Formula  Symmetry  System  measured  Functional  Remark  Result
YNaRb2F6  Fm-3m  constrained to the Cs2NaYF6 lattice  -  revPBE  doubtful  orientationally averaged effective hole mass (harmonic average) 5.741 m0
FeSc2LaO6  R3  -  -  PBEsol  -  orientationally averaged effective hole mass (harmonic average) 3.457 m0; maximum local spin moment 3.956 μ_B
GaSbCl3I3  P3  -  -  RPBE+D3  -  orientationally averaged effective hole mass (harmonic average) 1.117 m0
GaScY2N4  R3m  -  -  LDA  -  orientationally averaged effective hole mass (harmonic average) 0.593 m0
arsenic trisulfide  P-1  -  -  GLLB-SC  -  orientationally averaged effective hole mass (harmonic average) 1.253 m0
Ge2Sn3SiN8  Pm  under biaxial strain of +0.75% in the (100) plane  -  PBE  doubtful  orientationally averaged effective hole mass (harmonic average) 2.171 m0
rhombohedral perovskite potassium niobate  -  uniaxial strain ∥ [11-20]: +1%, transverse dimensions constant  -  RPBE  doubtful  orientationally averaged effective hole mass (harmonic average) 1.719 m0
KScTi2O6  I-42m  -  -  PBE  -  orientationally averaged effective hole mass (harmonic average) 1.065 m0
carbon dioxide  P6222  external pressure of 9 GPa  -  AM05  doubtful  orientationally averaged effective hole mass (harmonic average) 1.633 m0
GeSiO4  C2  -  -  PBE  doubtful  orientationally averaged effective hole mass (harmonic average) 3.528 m0
WMoS2Se2  Cm  -0.75% biaxial strain in the (100) plane  -  LDA  -  orientationally averaged effective hole mass (harmonic average) 0.866 m0
NbTaLi2O6  R-3  -  -  r2SCAN  -  orientationally averaged effective hole mass (harmonic average) 1.793 m0
AlB3N4  Pm  uniaxial strain ∥ [100]: +2%, transverse dimensions constant  -  GLLB-SC  -  orientationally averaged effective hole mass (harmonic average) 0.947 m0
antimony sulfobromide  Pnma  under biaxial strain of +2% in the (010) plane  -  PBE+D3  -  orientationally averaged effective hole mass (harmonic average) 0.794 m0
trirutile magnesium tantalate  -  external pressure of 8 GPa  -  revPBE  -  orientationally averaged effective hole mass (harmonic average) 1.853 m0
AlGaInN3  P3m1  under biaxial strain of -0.75% in the (0001) plane  -  LDA  -  orientationally averaged effective hole mass (harmonic average) 0.387 m0
Sc3InN4  C2/m  +0.8% biaxial strain in the (100) plane  -  PBE  -  orientationally averaged effective hole mass (harmonic average) 0.625 m0; elastic strain energy 1.908 meV/atom; average of the two in-plane principal stresses (tension taken as positive) 3.390 GPa
rock-salt lead sulfide  -  external pressure of 3 GPa  PbS (Fm-3m) at ambient pressure: hole mass 0.1 m_e (approximate); PbS (galena, Fm-3m) at ambient pressure: melting point 1113 °C  r2SCAN  -  orientationally averaged effective hole mass (harmonic average) 0.125 m0; m.p. 1669 K
ZnMg2O3  P3m1  -  -  mBJ  -  orientationally averaged effective hole mass (harmonic average) 1.432 m0
Al2YScO6  P-3m1  -  -  LDA  -  orientationally averaged effective hole mass (harmonic average) 1.158 m0
AlGaScN3  I4mm  +3% uniaxial strain parallel to [110]  -  PBE  -  orientationally averaged effective hole mass (harmonic average) 0.335 m0; elastic strain energy 6.192 meV/atom; σ_uniaxial (tensile > 0) 6.403 GPa
Hf3SrBa2O9  P4/mmm  -  -  r2SCAN  doubtful  orientationally averaged effective hole mass (harmonic average) 1.272 m0
Pb2BiNbO6  Pmm2  -  -  PBEsol  doubtful  orientationally averaged effective hole mass (harmonic average) 1.507 m0
NbLaPb2O6  Pmm2  -  -  rev-vdW-DF2  doubtful  orientationally averaged effective hole mass (harmonic average) 1.073 m0